## C6H6BClO2 (P2_1/c)
r2SCAN+rVV10 results
average Bader volume of C: 11.6 Å3
average Bader volume of H: 5.0 Å3
average Bader volume of B: 2.2 Å3
average Bader volume of O: 18.3 Å3
average Bader volume of Cl: 31.5 Å3

## Pd6AgAu5 (P2/m)
DFT-r2SCAN results
average net Bader charge per Pd atom: 0.04 e
average net Bader charge per Ag atom: 0.23 e
average net Bader charge per Au atom: -0.10 e

## K3GdV2O8 (P2_1/m)
DFT-r2SCAN results
effective DOS Nv (T = 300 K): 8e+20 per cm³
spacing between the uppermost valence band and the next one of like spin: 0.00 eV
energy separation between the spin-up and spin-down valence-band maxima: 0.02 eV

## ZrCuZn3 (P2_1/m)
DFT-r2SCAN results
mean atomic volume: 15.2 Å³ per atom

## Zr5Co2Ir (I4/mcm)
DFT-r2SCAN results
computed band gap: 0.00 eV

## Mg4PtAg2 (R-3m)
DFT-r2SCAN results
average Bader volume of Mg: 7.0 Å3
average Bader volume of Pt: 32.7 Å3
average Bader volume of Ag: 36.1 Å3

## Ni7(PO4)6 (P-1)
DFT-HSE06 results
largest sphere-integrated Ni moment magnitude: 1.71 μ_B
largest sphere-integrated O moment magnitude: 0.27 μ_B

## Sc6IrSn2 (P-62m)
DFT-r2SCAN results
ħω_p: 2.38 eV
rms band velocity at the Fermi level: 2.68 ×10⁵ m/s
ρ0λ product: 26.1 ×10⁻¹⁶ Ω m²
min. plasma freq.: 1.57 eV
maximum plasma frequency: 3.48 eV
ρ × λ (best axis): 13.7 ×10⁻¹⁶ Ω m²

## Cs2LiCeCl6 elpasolite
r2SCAN+U results
average net Bader charge per Cs atom: 0.88 e
average net Bader charge per Li atom: 0.92 e
average net Bader charge per Ce atom: 2.07 e
average net Bader charge per Cl atom: -0.79 e

## Cs3Hg2CdF9 (P-3m1)
DFT-r2SCAN results
B/G: 2.91
longitudinal acoustic velocity: 3.76 km s⁻¹
transverse sound velocity: 1.83 km s⁻¹
Debye sound velocity vD: 2.05 km s⁻¹
T_Debye: 230 K
κL,min: 0.58 W m⁻¹ K⁻¹

## CaPdAu2Ga4 (R-3m)
DFT-r2SCAN results
average Bader volume of Ca: 14.0 Å3
average Bader volume of Pd: 19.8 Å3
average Bader volume of Au: 28.1 Å3
average Bader volume of Ga: 16.4 Å3

## Cs2AcPuS4 (P2/m)
r2SCAN+rVV10 results
nearest-neighbour bond length d(Pu–S): 2.85 Å
nearest-neighbour bond length d(Ac–S): 2.98 Å
nearest-neighbour bond length d(Cs–S): 3.47 Å

## Ag2Ga6Al (P-6m2)
DFT-r2SCAN results
nearest-neighbour spacing d(Ga–Ga): 2.62 Å
nearest-neighbour bond length d(Ag–Ga): 2.87 Å
nearest-neighbour spacing d(Al–Al): 2.89 Å

## Y2InSi (P2_1/m)
DFT-r2SCAN results
nearest-neighbour bond length d(In–Si): 2.74 Å
nearest-neighbour bond length d(Y–Si): 3.00 Å

## TiVS2 (Pmma)
DFT-r2SCAN results
elastic constant C11: 209 GPa
elastic constant C12: 83.9 GPa
elastic constant C13: 77.7 GPa
elastic constant C22: 164 GPa
elastic constant C23: 39.2 GPa
elastic constant C33: 127 GPa

## CaPd7Sb2 (I4/mmm)
DFT-r2SCAN results
number of 4d electrons per palladium atom in filled states: 9.4
Pd 4d-band center vs. EF (occupied states): -2.97 eV
number of 5s electrons per antimony atom in filled states: 1.6
Sb 5s-band center vs. EF (occupied states): -10.31 eV
number of 5p electrons per antimony atom in filled states: 3.3
Sb 5p-band center vs. EF (occupied states): -4.31 eV

## Li3Rh2Ga3 (R3m)
DFT-r2SCAN results
real part of the dielectric function at 633 nm: -8.0
Im(ε) at 633 nm: 9.6

## Y4ScMg3 (P4/mmm)
DFT-r2SCAN results
average net Bader charge per Y atom: 0.86 e
average net Bader charge per Sc atom: -0.69 e
average net Bader charge per Mg atom: -0.91 e

## La3PtSe2 (Immm)
r2SCAN+rVV10 results
remark: metallic, and in good metals electrons carry most of the heat
B/G: 2.50
longitudinal acoustic velocity: 3.80 km s⁻¹
transverse sound velocity: 1.94 km s⁻¹
Debye sound velocity vD: 2.17 km s⁻¹
T_Debye: 212 K
κL,min: 0.46 W m⁻¹ K⁻¹

## HfRhGe (Pnma)
DFT-r2SCAN results
CIELAB lightness L*: 76
CIELAB a*: 4
CIE 1976 b* coordinate: 4
CIELAB chroma: 6

## LaPdPt4 (P-6m2)
DFT-r2SCAN results
real part of the dielectric function at 633 nm: -7.6
Im(ε) at 633 nm: 26

## Pd6Au5As (Immm)
DFT-r2SCAN results
unscreened free-carrier plasma energy ħω_p: 4.47 eV
smallest principal Drude plasma energy ħω_p: 4.11 eV
negative of the ratio of the real to the imaginary part of the permittivity at 633 nm: 0.43
solar-weighted absorptance of an optically thick sample: 37 %
VLT (10 nm film): 27 %
hyperbolic window width: 0.00 eV

## Tl2UPuBr8 (P2/m)
r2SCAN+U results
energy above the convex hull: 72 meV per atom
theoretical density: 5.31 g cm⁻³

## Nb2CuZn (P4/mmm)
DFT-r2SCAN results
CIELAB lightness L*: 76
CIELAB a*: 2
CIE 1976 b* coordinate: -5
CIELAB chroma: 6